Crystal & Space group & Case & Method & Remark & Result \\
\hline
atomic oxygen adsorbed on molybdenum (110) with iodine preadsorbed at 5.3 atoms/nm² & - & 1.12 nm² surface supercell & rev-vdW-DF2 & this method missed its lab check on clean surfaces & E$_{form}$ using H$_2$O gas and H$_2$ gas as references -1.49 eV; change in adsorption energy relative to the clean surface (positive = weaker binding) 0.34 eV \\
SiH3CH3 adsorbed on Si-terminated tetragonal MoSi2(112) precovered with 9.7 CO per nm² & - & 1.24 nm² cell & optB88-vdW//rev-vdW-DF2 & the same calculation in rev-vdW-DF2 missed its lab check on clean surfaces; the surface itself rearranges; the layer rearranges into a lower form than its reference; an adsorbed state may be short-lived; the layer has a lower arrangement that the search missed; may include a further rebuilding of the surface & adsorbate binding energy (negative = attractive) -0.59 eV; change in adsorption energy relative to the clean surface (positive = weaker binding) -0.21 eV \\
clean TiN(100) & - & one impact of a neutral 15 eV Ar atom, normal incidence, aimed 0.1 Å from the highest atom (N), path passing 0.10 Å from N at the top and 0.10 Å from Ti 2.2 Å below the top, slab at 0 K, depth below the host's highest atom (negative above) & r2SCAN molecular dynamics & one trajectory, not a mean & instantaneous separation r between the projectile and its nearest neighbour at 1.3 fs 3.59 Å; instantaneous separation r between the projectile and its nearest neighbour at 8.9 fs 2.94 Å; instantaneous separation r between the projectile and its nearest neighbour at 16.7 fs 2.32 Å; instantaneous separation r between the projectile and its nearest neighbour at 25.2 fs 1.87 Å; instantaneous separation r between the projectile and its nearest neighbour at 44.6 fs 1.78 Å; instantaneous separation r between the projectile and its nearest neighbour at 47.2 fs 1.77 Å \\
unmodified rhenium (0001) & - & ordered monolayer of the amine C4H11N (R-NH2 → RNH2*, R = butyl) & BEEF-vdW on rev-vdW-DF2 geometries & this kind of calculation missed its lab check & coverage Γ of lowest E per molecule (tested at 3.81, 4.36 and 5.08) 3.81 molecules/nm² \\
Co(0001) (clean surface) & - & O atom (bonded to C, and to Co of the surface; one of 3 alike) of intact adsorbed W(CO)6, coverage = 1.19/nm2 & RPBE ΔSCF on r2SCAN+rVV10 geometries & its lab check passed, but had no case like this; at best metastable, as a reacted form is lower & O 1s binding energy (referenced to the Fermi level, calibrated to one measured line) 531.27 eV \\
clean monoclinic ZrO$_2$(-111) surface & - & band of the umbrella of CH3 bonded to Si (3 modes per cell) at the reacting site after the step SiMe3(NMe2) → SiMe3* + NMe2*, 1.3 nm² supercell & GGA-PBEsol & such values missed their lab check in r2SCAN+rVV10; the product may have lower forms & harmonic band position averaged over modes with intensities as weights 1203 cm-1 \\
reaction of SiHCl$_2$NH$_2$ with NH$_3$ to form SiHCl(NH$_2$)$_2$ and HCl in the gas phase & - & - & ωB97X-D3(BJ) & - & ΔS of reaction at 1 bar and 298 K -9.0 J/(mol K); zero-point vibrational energy contribution to the heat of reaction -6.8 kJ/mol \\
reaction AlH2(Cp)* → AlH(Cp)* + H* on Al-terminated D023-ZrAl3(110) & - & - & rev-vdW-DF2 & this method puts whole depositions too far uphill & reaction energy relative to isolated adsorbed species, without coadsorbate interactions 0.22 eV \\
ruthenium aluminide & Pm-3m, No. 221 & vacancy-mediated gallium diffusion, on the Ru sublattice, in a pair with one Ru vacancy & optB86b-vdW on r2SCAN geometries & not checked against measurements & vacancy–solute binding energy, positive for attraction 0.27 eV \\
a-SiOₓ (x = 1.5, Si$_{44}$O$_{66}$ model) & - & one Ar atom, at one cell's bottleneck, in a ring of 6 Si and 6 O atoms, centred 1.95 Å from the nearest atom of the undisturbed glass, closest contact Ar to O 2.48 Å & r2SCAN on r2SCAN+rVV10 geometries & not checked against measurements; the glass is a bond-switching model & E$_a$ for permeation (highest transition state on the easiest route through the glass vs. the free gas) 2.36 eV; diffusion energy barrier ΔE$_{diff}$ (top of the easiest pathway through the glass, with the lowest-energy site as zero) 2.46 eV \\
adsorbed Rh monomer at a type-B step (triangular microfacet) on Au(111) & - & - & transition-state theory on r2SCAN+rVV10 & this method missed its lab check on barriers; the adatom is metastable, as it's lower once it enters or rearranges the surface; functionals disagree on its spin & step-down hop rate per path at 25 °C 1500 s⁻¹; step-down hop rate per path at 100 °C 110000 s⁻¹; step-down hop rate per path at 250 °C 1.4e+07 s⁻¹; step-down hop rate per path at 400 °C 2.1e+08 s⁻¹ \\
hafnium carbide & Fm-3m, No. 225 & vacancy-mediated titanium diffusion, on the Hf sublattice, in a pair with one Hf vacancy & r²SCAN & not checked against measurements; a lower path may be missing; activation energies built on it missed their lab check & migration energy for three-dimensional diffusion 5.70 eV; peak energy of the highest impurity–vacancy exchange step, measured from the most strongly bound impurity–vacancy pair 5.70 eV \\
Ag(111) (clean surface) & - & C atom (in C2H6Al; bonded to 3 H and Al; one of 2 alike) of the adsorbed product of the step AlMe3 → AlMe2* + Me*, coverage = 0.87/nm2 & r2SCAN on r2SCAN+rVV10 geometries & the product may have lower forms & net Bader charge of the carbon atom in the ground state -0.73 e; final-state Bader charge of C, including the core-hole charge -1.38 e; adsorbate Bader electron gain in the core-hole state (overstates charge transfer) 0.58 \\
rhombohedral perovskite lanthanum aluminate & - & substitutional calcium on the lanthanum site (Ca$_\text{La}$), spin magnetic moments of 1 and 0 μB in charge states 0 and -1, respectively & HISS & such values missed their lab check & effective harmonic phonon energy of the q = 0 potential energy curve in the 0/-1 configuration coordinate diagram 30 meV; Franck–Condon shift d$_{FC}$ in charge state -1, from the geometry of charge state 0 1.37 eV; mean number of phonons emitted (Huang–Rhys factor) on relaxing in charge state -1 from the charge 0 geometry 36; effective harmonic phonon energy of the q = -1 potential energy curve in the 0/-1 configuration coordinate diagram 33 meV; FWHM at 0 K of the luminescence from electron capture by a centre of charge 0 0.58 eV \\
gas-phase dissociation Te(NH2)(OtBu)⁻ → Te(NH2)⁻ + OtBu & - & - & ωB97M-V//ωB97X-D3(BJ) & not checked against measurements & E$_{diss}$ at 0 K 1.45 eV \\
NbN & P-6m2 & dissolved K, rich limits set by the pure elements or spontaneous vacancies, ignoring other compounds & r²SCAN & this method missed its lab check; a structure wasn't relaxed in its final electronic state; this route is in doubt & equilibrium activation energy Q for diffusion via Nb vacancies in the Nb-rich limit, measured from its lowest-energy site 5.94 eV; equilibrium activation energy for diffusion by the Nb vacancy mechanism, relative to its most stable site (N-rich limit) 3.29 eV \\
dissociation of adsorbed SiHCl$_3$ into adsorbed SiHCl$_2$ and Cl on PF$_3$-precovered Ni/Si-terminated NiSi(111) (2.6 PF$_3$/nm²) & - & 1.16 nm² surface supercell & r2SCAN+rVV10//rev-vdW-DF2 & the same calculation in rev-vdW-DF2 missed its lab check on clean surfaces' barriers; the layer rearranges into a higher form than its reference, and a lower one may exist; the saddle is mainly another motion than the bond's breaking; it binds differently on the clean surface & coverage-induced shift of the transition-state energy from its clean-surface value, both relative to the gas phase -0.05 eV \\
platinum & Fm-3m, No. 225 & [011] step on the (100) surface, stepped (5 -1 1) face without reconstruction, monolayer steps, 6.9 Å terrace width, 7-coordinate Pt atom counting bonds up to 3.32 Å & GGA-PBEsol & - & outward relaxation perpendicular to the vicinal surface relative to the bulk-terminated position -0.19 Å; mean bond-length relaxation (d − d$_{bulk}$)/d$_{bulk}$ -2.4 %; centre of the occupied d band (ε$_d$ − E$_F$) -2.68 eV \\
c-boron nitride & - & substitutional vanadium on the boron site, charge -1, spin 3/2, about C3v symmetry, nucleus: N with 4 B at 1.53 to 1.57 Å, 4.03 Å from the atom with the most spin, mean of 3 alike & PBEsol on HSE06 geometries & - & ¹⁴N isotropic hyperfine coupling constant 5.30 MHz; axial part b of the ¹⁴N hyperfine interaction (A∥ = a$_{iso}$ + 2b) 0.13 MHz; ¹⁴N quadrupole coupling constant e²qQ/h -0.42 MHz; net unpaired spin inside the atomic Voronoi polyhedron 0.009 electrons \\
amorphous Ga-Zn oxide (Ga:Zn = 2:1) & - & O atom (bonded to 1 Ga and 2 Zn; 2.91 Å from the defect) at an O vacancy with one H 2.3 Å away (charge -1; as H on metal; the missing O was bonded to 2 Ga and 1 Zn; the metals nearest to the vacant site are Zn at 1.2 Å, Ga at 1.7 Å, Ga at 2.5 Å, Ga at 3.0 Å and Ga at 3.1 Å) & LAK on r2SCAN geometries & such values missed their lab check; a learned potential made the glass; metals trap two of the electrons & ¹⁷O quadrupolar coupling constant C_Q 4.05 MHz \\
reactant-side complex (gas-phase insertion, SiH(CH$_3$)$_3$ + GeH$_2$ → CH$_3$GeH$_2$SiH(CH$_3$)CH$_3$) & - & multiplicity = 1 & ωB97X-D3(BJ) & - & Si-C internuclear distance for the bond broken in going from reactants to products 1.86 Å; MBO of the Si–C bond that breaks in the reaction 1.15; r_Si–Ge (bond formed during the reaction) 3.01 Å; Mayer bond order of the Si–Ge bond formed in the reaction 0.27; r_Ge–C (bond formed during the reaction) 3.68 Å; Mayer bond order of the Ge–C bond formed in the reaction 0.00 \\
tantalum phosphide & I4$_1$md, No. 109 & unsupported (112) film with a thickness of 3.04 nm, made, thickness: 28 atomic layers, surfaces: nonequivalent, top termination: Ta & PBEsol on rescaled r2SCAN geometries & this method missed its lab check on elements' work functions & WF (avg. of top and bottom faces) 4.22 eV \\
monoclinic hafnium oxide & P2$_1$/c, No. 14 & yttrium–carbon defect pair (Y$_\text{Hf}$–C$_\text{O}$), charge +2, spin 1/2, on the O site with 3 Hf at a mean 2.08 Å, about C1 symmetry, nucleus: Hf with 6 O at 2.03 to 2.28 Å and 1 C at 2.52 Å, 2.52 Å from the atom with the most spin & r2SCAN on HSE06 geometries & - & net unpaired spin inside the atomic Voronoi polyhedron 0.050 electrons \\
a-InGaZnO (In:Ga:Zn = 1:2:1) & - & O atom (of a hydroxyl; neighbours Ga at 1.88 Å (which has 4 O), Zn at 2.07 Å (4 O); H at 0.969 Å; 0.97 Å from the defect) at interstitial H (charge -1; as a hydroxyl; nearest metals Ga at 2.4 Å, Zn at 2.6 Å, In at 3.0 Å, Ga at 3.1 Å and Ga at 3.5 Å) & HSE06 on r2SCAN geometries & such values missed their lab check; a learned potential made the glass; it may ionize in a larger cell; metals trap two of the electrons, and in HSE06 such forms are almost never as stable as charge +1; the sign means little, as η is near 1 & ¹⁷O quadrupolar coupling constant C_Q -6.82 MHz; quadrupolar asymmetry parameter η$_Q$ 0.91 \\